Relaxed structures from a DFT study of these cases, among others:
- a bilayer of BiTeCl (Te-Bi-Cl from the bottom) in AbC AcB stacking; sites lettered from the bottom, anions in capitals
- a bilayer of BiTeCl (Te-Bi-Cl from the bottom) in AbC BaC stacking; sites lettered from the bottom, anions in capitals
- a bilayer of BiTeCl (Te-Bi-Cl from the bottom) midway between AbC AcB and AbC BaC stacking; sites lettered from the bottom, anions in capitals
- a bilayer of BiTeCl (Te-Bi-Cl from the bottom) in AbC CbA stacking; sites lettered from the bottom, anions in capitals
- a bilayer of BiTeCl (Te-Bi-Cl from the bottom) sliding from AbC AcB to AbC BaC stacking; sites lettered from the bottom, anions in capitals
- a bilayer of BiTeCl (Te-Bi-Cl from the bottom) with its upper layer shifted 1/6 of the cell's long diagonal from AbC CbA stacking; sites lettered from the bottom, anions in capitals
- a bilayer of BiTeCl (Te-Bi-Cl from the bottom) with its upper layer shifted 5/12 of the cell's long diagonal from AbC CbA stacking; sites lettered from the bottom, anions in capitals
- a bilayer of BiTeCl (Te-Bi-Cl from the bottom) with its upper layer shifted 7/12 of the cell's long diagonal from AbC CbA stacking; sites lettered from the bottom, anions in capitals

They can include metastable forms, forms that only their symmetry keeps from distorting, and reference structures, such as a clean host or a free molecule. Many lattices were held, and may come from another functional.

A free-standing sheet (1 Bi, 1 Cl and 1 Te atoms), relaxed in r2SCAN+rVV10 with the lattice free:
3
Lattice="3.6778 -2.1234 0 3.6778 2.1234 0 0 0 18" pbc="T T F"
Te 0 0 7.307
Bi 2.452 0 9.075
Cl 4.904 0 10.694

A free-standing sheet (2 Bi, 2 Cl and 2 Te atoms), relaxed in r2SCAN+rVV10:
6
Lattice="3.6778 -2.1234 0 3.6778 2.1234 0 0 0 24" pbc="T T F"
Te 0 0 6.669
Bi 2.452 0 8.437
Cl 4.904 0 10.056
Te 4.904 0 13.943
Bi 2.452 0 15.713
Cl 0 0 17.332

A free-standing sheet (2 Bi, 2 Cl and 2 Te atoms), relaxed in r2SCAN+rVV10 with the layers' lateral shift held:
6
Lattice="3.6778 -2.1234 0 3.6778 2.1234 0 0 0 24" pbc="T T F"
Te 0.004 0 6.83
Bi 2.465 0 8.599
Cl 4.887 0 10.217
Te 6.134 0 13.782
Bi 3.675 0 15.552
Cl 1.225 0 17.171

A free-standing sheet (2 Bi, 2 Cl and 2 Te atoms), relaxed in r2SCAN+rVV10:
6
Lattice="3.6778 -2.1234 0 3.6778 2.1234 0 0 0 24" pbc="T T F"
Te 0 0 7.072
Bi 2.452 0 8.84
Cl 4.904 0 10.455
Te 0 0 13.542
Bi 4.904 0 15.311
Cl 2.452 0 16.93

A free-standing sheet (2 Bi, 2 Cl and 2 Te atoms), relaxed in r2SCAN+rVV10 with the layers' lateral shift held:
6
Lattice="3.6778 -2.1234 0 3.6778 2.1234 0 0 0 24" pbc="T T F"
Te 7.354 0 7.03
Bi 2.444 0 8.797
Cl 4.913 0 10.413
Te 0.611 0 13.584
Bi 5.514 0 15.353
Cl 3.069 0 16.972

A free-standing sheet (2 Bi, 2 Cl and 2 Te atoms), relaxed in r2SCAN+rVV10 with the layers' lateral shift held:
6
Lattice="3.6778 -2.1234 0 3.6778 2.1234 0 0 0 24" pbc="T T F"
Te 0 0 7.005
Bi 2.449 0 8.773
Cl 4.906 0 10.388
Te 1.227 0 13.609
Bi 6.124 0 15.378
Cl 3.683 0 16.998

A free-standing sheet (2 Bi, 2 Cl and 2 Te atoms), relaxed in r2SCAN+rVV10 with the layers' lateral shift held:
6
Lattice="3.6778 -2.1234 0 3.6778 2.1234 0 0 0 24" pbc="T T F"
Te 0.002 0 7.05
Bi 2.456 0 8.818
Cl 4.898 0 10.431
Te 1.842 0 13.565
Bi 6.735 0 15.333
Cl 4.296 0 16.953

A free-standing sheet (2 Bi, 2 Cl and 2 Te atoms), relaxed in r2SCAN+rVV10:
6
Lattice="3.6778 -2.1234 0 3.6778 2.1234 0 0 0 24" pbc="T T F"
Te 0 0 7.107
Bi 2.452 0 8.874
Cl 4.904 0 10.486
Te 2.452 0 13.51
Bi 0 0 15.276
Cl 4.904 0 16.897

A free-standing sheet (2 Bi, 2 Cl and 2 Te atoms), relaxed in r2SCAN+rVV10 with the layers' lateral shift held:
6
Lattice="3.6778 -2.1234 0 3.6778 2.1234 0 0 0 24" pbc="T T F"
Te 7.351 0 6.834
Bi 2.441 0 8.602
Cl 4.919 0 10.22
Te 3.674 0 13.778
Bi 1.232 0 15.548
Cl 6.128 0 17.167

A free-standing sheet (1 Bi, 1 Cl and 1 Te atoms), relaxed in r2SCAN+rVV10:
3
Lattice="3.6778 -2.1234 0 3.6778 2.1234 0 0 0 24" pbc="T T F"
Te 0 0 10.306
Bi 2.452 0 12.075
Cl 4.904 0 13.694

A free-standing sheet (1 Bi, 1 Cl and 1 Te atoms), relaxed in rev-vdW-DF2 with the lattice free:
3
Lattice="3.6807 -2.125 0 3.6807 2.125 0 0 0 18" pbc="T T F"
Te 0 0 7.288
Bi 2.454 0 9.078
Cl 4.908 0 10.709

A free-standing sheet (2 Bi, 2 Cl and 2 Te atoms), relaxed in rev-vdW-DF2:
6
Lattice="3.6807 -2.125 0 3.6807 2.125 0 0 0 25" pbc="T T F"
Te 0 0 7.177
Bi 2.454 0 8.966
Cl 4.908 0 10.598
Te 4.908 0 14.401
Bi 2.454 0 16.193
Cl 0 0 17.824

A free-standing sheet (2 Bi, 2 Cl and 2 Te atoms), relaxed in rev-vdW-DF2 with the layers' lateral shift held:
6
Lattice="3.6807 -2.125 0 3.6807 2.125 0 0 0 25" pbc="T T F"
Te 0.004 0 7.33
Bi 2.467 0 9.119
Cl 4.89 0 10.752
Te 6.139 0 14.248
Bi 3.677 0 16.04
Cl 1.226 0 17.671

A free-standing sheet (2 Bi, 2 Cl and 2 Te atoms), relaxed in rev-vdW-DF2:
6
Lattice="3.6807 -2.125 0 3.6807 2.125 0 0 0 25" pbc="T T F"
Te 0 0 7.572
Bi 2.454 0 9.36
Cl 4.908 0 10.991
Te 0 0 14.008
Bi 4.908 0 15.798
Cl 2.454 0 17.43

A free-standing sheet (2 Bi, 2 Cl and 2 Te atoms), relaxed in rev-vdW-DF2 with the layers' lateral shift held:
6
Lattice="3.6807 -2.125 0 3.6807 2.125 0 0 0 25" pbc="T T F"
Te 7.358 0 7.532
Bi 2.446 0 9.32
Cl 4.918 0 10.952
Te 0.611 0 14.047
Bi 5.519 0 15.837
Cl 3.072 0 17.47

A free-standing sheet (2 Bi, 2 Cl and 2 Te atoms), relaxed in rev-vdW-DF2 with the layers' lateral shift held:
6
Lattice="3.6807 -2.125 0 3.6807 2.125 0 0 0 25" pbc="T T F"
Te 0 0 7.504
Bi 2.451 0 9.293
Cl 4.911 0 10.924
Te 1.227 0 14.075
Bi 6.129 0 15.865
Cl 3.686 0 17.497

A free-standing sheet (2 Bi, 2 Cl and 2 Te atoms), relaxed in rev-vdW-DF2 with the layers' lateral shift held:
6
Lattice="3.6807 -2.125 0 3.6807 2.125 0 0 0 25" pbc="T T F"
Te 0.002 0 7.549
Bi 2.457 0 9.337
Cl 4.902 0 10.967
Te 1.843 0 14.032
Bi 6.741 0 15.821
Cl 4.299 0 17.453

A free-standing sheet (2 Bi, 2 Cl and 2 Te atoms), relaxed in rev-vdW-DF2:
6
Lattice="3.6807 -2.125 0 3.6807 2.125 0 0 0 25" pbc="T T F"
Te 0 0 7.603
Bi 2.454 0 9.391
Cl 4.908 0 11.02
Te 2.454 0 13.979
Bi 0 0 15.766
Cl 4.908 0 17.4

A free-standing sheet (2 Bi, 2 Cl and 2 Te atoms), relaxed in rev-vdW-DF2 with the layers' lateral shift held:
6
Lattice="3.6807 -2.125 0 3.6807 2.125 0 0 0 25" pbc="T T F"
Te 7.357 0 7.332
Bi 2.443 0 9.121
Cl 4.923 0 10.753
Te 3.676 0 14.246
Bi 1.233 0 16.038
Cl 6.133 0 17.669

A free-standing sheet (1 Bi, 1 Cl and 1 Te atoms), relaxed in rev-vdW-DF2:
3
Lattice="3.6807 -2.125 0 3.6807 2.125 0 0 0 25" pbc="T T F"
Te 0 0 10.79
Bi 2.454 0 12.579
Cl 4.908 0 14.21

A free-standing sheet (1 Bi, 1 Cl and 1 Te atoms), relaxed in optB86b-vdW with the lattice free:
3
Lattice="3.6683 -2.1179 0 3.6683 2.1179 0 0 0 18" pbc="T T F"
Te 0 0 7.285
Bi 2.446 0 9.077
Cl 4.891 0 10.713

A free-standing sheet (2 Bi, 2 Cl and 2 Te atoms), relaxed in optB86b-vdW:
6
Lattice="3.6683 -2.1179 0 3.6683 2.1179 0 0 0 25" pbc="T T F"
Te 0 0 7.173
Bi 2.446 0 8.965
Cl 4.891 0 10.603
Te 4.891 0 14.396
Bi 2.446 0 16.192
Cl 0 0 17.828

A free-standing sheet (2 Bi, 2 Cl and 2 Te atoms), relaxed in optB86b-vdW with the layers' lateral shift held:
6
Lattice="3.6683 -2.1179 0 3.6683 2.1179 0 0 0 25" pbc="T T F"
Te 0.005 0 7.325
Bi 2.459 0 9.117
Cl 4.873 0 10.755
Te 6.119 0 14.245
Bi 3.665 0 16.04
Cl 1.221 0 17.676

A free-standing sheet (2 Bi, 2 Cl and 2 Te atoms), relaxed in optB86b-vdW:
6
Lattice="3.6683 -2.1179 0 3.6683 2.1179 0 0 0 25" pbc="T T F"
Te 0 0 7.56
Bi 2.446 0 9.352
Cl 4.891 0 10.988
Te 0 0 14.011
Bi 4.891 0 15.805
Cl 2.446 0 17.441

A free-standing sheet (2 Bi, 2 Cl and 2 Te atoms), relaxed in optB86b-vdW with the layers' lateral shift held:
6
Lattice="3.6683 -2.1179 0 3.6683 2.1179 0 0 0 25" pbc="T T F"
Te 7.334 0 7.524
Bi 2.438 0 9.316
Cl 4.901 0 10.952
Te 0.609 0 14.047
Bi 5.5 0 15.841
Cl 3.061 0 17.478

A free-standing sheet (2 Bi, 2 Cl and 2 Te atoms), relaxed in optB86b-vdW with the layers' lateral shift held:
6
Lattice="3.6683 -2.1179 0 3.6683 2.1179 0 0 0 25" pbc="T T F"
Te 0 0 7.494
Bi 2.443 0 9.286
Cl 4.894 0 10.922
Te 1.223 0 14.077
Bi 6.108 0 15.871
Cl 3.673 0 17.508

A free-standing sheet (2 Bi, 2 Cl and 2 Te atoms), relaxed in optB86b-vdW with the layers' lateral shift held:
6
Lattice="3.6683 -2.1179 0 3.6683 2.1179 0 0 0 25" pbc="T T F"
Te 0.002 0 7.538
Bi 2.449 0 9.329
Cl 4.885 0 10.964
Te 1.837 0 14.035
Bi 6.718 0 15.827
Cl 4.284 0 17.464

A free-standing sheet (2 Bi, 2 Cl and 2 Te atoms), relaxed in optB86b-vdW:
6
Lattice="3.6683 -2.1179 0 3.6683 2.1179 0 0 0 25" pbc="T T F"
Te 0 0 7.592
Bi 2.446 0 9.383
Cl 4.891 0 11.016
Te 2.446 0 13.982
Bi 0 0 15.773
Cl 4.891 0 17.411

A free-standing sheet (2 Bi, 2 Cl and 2 Te atoms), relaxed in optB86b-vdW with the layers' lateral shift held:
6
Lattice="3.6683 -2.1179 0 3.6683 2.1179 0 0 0 25" pbc="T T F"
Te 7.332 0 7.326
Bi 2.434 0 9.119
Cl 4.908 0 10.756
Te 3.664 0 14.244
Bi 1.229 0 16.038
Cl 6.112 0 17.674

A free-standing sheet (1 Bi, 1 Cl and 1 Te atoms), relaxed in optB86b-vdW:
3
Lattice="3.6683 -2.1179 0 3.6683 2.1179 0 0 0 25" pbc="T T F"
Te 0 0 10.786
Bi 2.446 0 12.579
Cl 4.891 0 14.214

A free-standing sheet (1 Bi, 1 Cl and 1 Te atoms), relaxed in LDA with the lattice free:
3
Lattice="3.6227 -2.0915 0 3.6227 2.0915 0 0 0 18" pbc="T T F"
Te 0 0 7.318
Bi 2.415 0 9.087
Cl 4.83 0 10.671

A free-standing sheet (2 Bi, 2 Cl and 2 Te atoms), relaxed in LDA:
6
Lattice="3.6227 -2.0915 0 3.6227 2.0915 0 0 0 24" pbc="T T F"
Te 0 0 6.797
Bi 2.415 0 8.565
Cl 4.83 0 10.157
Te 4.83 0 13.846
Bi 2.415 0 15.619
Cl 0 0 17.203

A free-standing sheet (2 Bi, 2 Cl and 2 Te atoms), relaxed in LDA with the layers' lateral shift held:
6
Lattice="3.6227 -2.0915 0 3.6227 2.0915 0 0 0 24" pbc="T T F"
Te 0.003 0 6.948
Bi 2.424 0 8.717
Cl 4.819 0 10.309
Te 6.04 0 13.694
Bi 3.62 0 15.467
Cl 1.208 0 17.051

A free-standing sheet (2 Bi, 2 Cl and 2 Te atoms), relaxed in LDA:
6
Lattice="3.6227 -2.0915 0 3.6227 2.0915 0 0 0 24" pbc="T T F"
Te 0 0 7.205
Bi 2.415 0 8.973
Cl 4.83 0 10.569
Te 0 0 13.436
Bi 4.83 0 15.208
Cl 2.415 0 16.794

A free-standing sheet (2 Bi, 2 Cl and 2 Te atoms), relaxed in LDA with the layers' lateral shift held:
6
Lattice="3.6227 -2.0915 0 3.6227 2.0915 0 0 0 24" pbc="T T F"
Te 7.243 0 7.163
Bi 2.409 0 8.931
Cl 4.839 0 10.526
Te 0.602 0 13.478
Bi 5.432 0 15.25
Cl 3.023 0 16.836

A free-standing sheet (2 Bi, 2 Cl and 2 Te atoms), relaxed in LDA with the layers' lateral shift held:
6
Lattice="3.6227 -2.0915 0 3.6227 2.0915 0 0 0 24" pbc="T T F"
Te 0 0 7.139
Bi 2.412 0 8.907
Cl 4.833 0 10.5
Te 1.208 0 13.503
Bi 6.032 0 15.275
Cl 3.628 0 16.86

A free-standing sheet (2 Bi, 2 Cl and 2 Te atoms), relaxed in LDA with the layers' lateral shift held:
6
Lattice="3.6227 -2.0915 0 3.6227 2.0915 0 0 0 24" pbc="T T F"
Te 0.002 0 7.192
Bi 2.418 0 8.96
Cl 4.825 0 10.551
Te 1.814 0 13.451
Bi 6.633 0 15.222
Cl 4.232 0 16.809

A free-standing sheet (2 Bi, 2 Cl and 2 Te atoms), relaxed in LDA:
6
Lattice="3.6227 -2.0915 0 3.6227 2.0915 0 0 0 24" pbc="T T F"
Te 0 0 7.254
Bi 2.415 0 9.021
Cl 4.83 0 10.612
Te 2.415 0 13.39
Bi 0 0 15.16
Cl 4.83 0 16.748

A free-standing sheet (2 Bi, 2 Cl and 2 Te atoms), relaxed in LDA with the layers' lateral shift held:
6
Lattice="3.6227 -2.0915 0 3.6227 2.0915 0 0 0 24" pbc="T T F"
Te 7.243 0 6.952
Bi 2.408 0 8.721
Cl 4.84 0 10.313
Te 3.62 0 13.69
Bi 1.213 0 15.463
Cl 6.035 0 17.047

A free-standing sheet (1 Bi, 1 Cl and 1 Te atoms), relaxed in LDA:
3
Lattice="3.6227 -2.0915 0 3.6227 2.0915 0 0 0 24" pbc="T T F"
Te 0 0 10.324
Bi 2.415 0 12.093
Cl 4.83 0 13.676

A free-standing sheet (2 Bi, 2 Cl and 2 Te atoms), relaxed in r2SCAN+rVV10 with the layers' lateral shift held:
6
Lattice="3.6778 -2.1234 0 3.6778 2.1234 0 0 0 24" pbc="T T F"
Te 3.678 2.118 6.923
Bi 2.449 -0.011 8.691
Cl 4.906 0.016 10.308
Te 1.226 0.526 13.688
Bi 6.125 0.535 15.457
Cl 3.683 0.531 17.076
